First-principles data

Sn3As2P in C2/m, No. 12 by HSE06 (remark: doubtful: it includes the strain energy of another functional's geometry) => mixing energy relative to SnP and SnAs in the C2/m structure 1.159 meV atom⁻¹